Computed values

When tetragonal MoO8Pb2W (space group I-4, tetragonal) ([110] axis strained uniaxially by -2%) is calculated with HSE06@PBE, the calculated Eg is 3.95 eV.
When orthorhombic HfNb2O8Zr (space group Amm2, orthorhombic) (biaxial ε∥ = -2%, (001) plane) is calculated with r²SCAN, the calculated Eg is 0.00 eV.
When rhombohedral LiSbTe2 (space group R-3m, rhombohedral) is calculated with HSE06+D3(BJ), the calculated Eg is 1.02 eV.
We ran GW (G0W0 from PBE) on 2H-Si0.5Ge0.5 and found that its calculated Eg is 0.92 eV. Measurements on Si0.5Ge0.5 (alloy, amorphous) find an optical gap of 1.43 eV (film, hydrogenated a-Si,Ge:H, about 50 at.% Ge, magnetron sputtered, Tauc plot).
When beta-quartz germanium dioxide (space group P6222, hexagonal) is calculated with PBE+D3, the calculated Eg is 2.92 eV. In the lab, GeO2 (rutile, P42/mnm) shows a band gap of 4.68 eV.
When hexagonal antimony triiodide (space group P63, hexagonal) ([11-20] axis strained uniaxially by -2.4%) is calculated with HSE06@PBE, the calculated Eg is 2.16 eV. In experiments on unstrained SbI3 (R-3), the band gap is 2.2 eV.
When orthorhombic Hg2S2SnTe (space group Imm2, orthorhombic) is calculated with PBEsol, the calculated Eg is 0.00 eV.
When orthorhombic NbO5Ta (space group Pmm2, orthorhombic) (applied [010]–[100] shear of +3.6%) is calculated with PBE0@PBE, the calculated Eg is 4.57 eV.
When GeSi3 (space group P3m1) (+2% biaxial strain in the (10-10) plane) is calculated with PW91 (remark: doubtful: the gap is so narrow that the bands may be crossed or inverted), the calculated Eg is 0.14 eV.
When trigonal ordered AlSe0.75S0.25 (space group P3m1, trigonal) (biaxial ε∥ = +3%, (0001) plane) is calculated with r²SCAN+D3(BJ), the calculated Eg is 1.36 eV.
When orthorhombic CGeSn4 (space group Imm2, orthorhombic) is calculated with LDA, the calculated Eg is 0.00 eV.
When a sheet of MoS2 (+0.75% uniaxial strain along a shortest lattice vector) is calculated with HSE06, the calculated Eg is 2.27 eV.